Computed values

Task: estimate the LAK on r²SCAN geometries result for a Ga atom (bonded to 4 O; 3.95 Å from the defect) at an O vacancy holding one H (charge +1; as H on metal; the missing O was bonded to 2 Ga and 1 Zn; nearest metals Ga at 1.7 Å, Zn at 2.2 Å, Ga at 2.2 Å, Zn at 2.8 Å and Ga at 3.2 Å) in amorphous phase of In-Ga-Zn-O with 2:3:1 cation stoichiometry (remark: such values missed their lab check; a learned potential made the glass; includes a lasting rearrangement of the glass).
Answer: quadrupole interaction constant C_Q of the ⁷¹Ga nucleus 13.3 MHz